r²SCAN predicts that double perovskite NbAlSr₂O₆ has a shear modulus of 117 GPa and a Young modulus of 290 GPa.
r²SCAN gives Ca4Bi6O13 (Amm2) a shear modulus of 29 GPa and a Young modulus of 76 GPa.
r2SCAN+rVV10 gives ErZnAsO (P4/nmm) a shear modulus of 44 GPa and a Young modulus of 114 GPa.
r²SCAN predicts that tetragonal Co₂HfPa (I4/mmm, no. 139) has a shear modulus of 36 GPa and a Young modulus of 99 GPa.
r²SCAN predicts that K3Hg11 (Immm) has a shear modulus of 4 GPa and a Young modulus of 11 GPa.
r2SCAN+rVV10 gives cubic BiNb₃ (Pm3̄n, no. 223) a shear modulus of 73 GPa and a Young modulus of 192 GPa.
r²SCAN gives monoclinic Ti₆Li₂O₁₃ (C2/m, no. 12) a shear modulus of 41 GPa and a Young modulus of 113 GPa.
r²SCAN gives Ba3Cu2O5 (Immm) a shear modulus of 47 GPa and a Young modulus of 120 GPa.